| Compound | Symmetry | Functional | Result | expt. |
|---|---|---|---|---|
| Rh2 Sc1 Y1 | P4/mmm | r2SCAN | CIELAB lightness L* 73; a* coordinate in CIELAB color space 4; CIELAB b* 19; colour coordinate C* (CIELAB) 19 | - |
| Ca2MnIr4Ge3 | P-4m2 | r2SCAN | N_3d(EF) of Ca in states/(eV·Ca atom) 0.21; N_3d(EF) of Mn in states/(eV·Mn atom) 0.24; N_5d(EF) of Ir in states/(eV·Ir atom) 0.31; N_4s(EF) of Ge in states/(eV·Ge atom) 0.053; N_4p(EF) of Ge in states/(eV·Ge atom) 0.25 | - |
| Fe3ZnSb8 | P2/m | r2SCAN | nearest-neighbour Fe–Sb distance 2.54 Å; nearest-neighbour Zn–Sb distance 2.77 Å | - |
| Ca8SnN2 | Immm | r2SCAN+rVV10 | stiffness coefficient c11 83.1 GPa; stiffness coefficient c12 15.8 GPa; stiffness coefficient c13 23.1 GPa; stiffness coefficient c22 94.8 GPa; stiffness coefficient c23 7.9 GPa; stiffness coefficient c33 47.2 GPa | - |
| GeTeSe | P1 | r2SCAN+rVV10 | average Ge Bader charge 0.68 e; average Te Bader charge -0.15 e; average Se Bader charge -0.53 e | - |
| Ag1 Au7 Sr2 | P4̄m2 | r2SCAN | DOS(EF) (with SOC) 0.40 per eV per atom | - |
| Ba1 Cl8 Sr3 | I4/mmm | r2SCAN+rVV10 | energy separation between the two highest valence bands 0.00 eV | - |
| Bi1 O12 Sc6 | R3̄ | HSE06 | computed band gap in one spin channel 4.26 eV | - |
| Sr2IrPd3Ga4 | P-4m2 | r2SCAN | CIELAB lightness L* 85; a* coordinate in CIELAB color space -3; CIELAB b* 9; colour coordinate C* (CIELAB) 9 | - |
| Ag1 B1 F5 | P4/n | r2SCAN | largest magnetic moment from the spin density integrated over an atomic sphere 0.39 μB | - |
| Fr1 P15 | P1̄ | r2SCAN+rVV10 | Bader volume averaged over Fr sites 43.9 Å^3; Bader volume averaged over P sites 23.3 Å^3 | - |
| Li2PbThTe4 | P2/m | r2SCAN+rVV10 | V/N 30.5 A^3/atom | - |
| Cu1 S1 Sb1 | Pnma | r2SCAN | formation energy -0.20 eV per atom | - |
| K3Li2Ba3Al4O2(BO3)6F | P-62c | r2SCAN | electric field gradient Vzz at B 2.59 ×10²¹ V/m²; EFG asymmetry (B) 0.40; size of the B NMR quadrupolar coupling CQ 2.54 MHz; max. NQR freq. (B) 1.30 MHz; electric field gradient Vzz at F 0.85 ×10²¹ V/m²; EFG asymmetry (F) 0.00 | - |
| Ba1 O14 P4 Sc2 | P1̄ | r2SCAN | bulk modulus B0 47 GPa | - |
| SnO (tin monoxide) | Pca2₁ | r2SCAN+rVV10 | formation energy -1.41 eV per atom | SnO (romarchite, P4/nmm): formation enthalpy = -285.8 kJ/mol |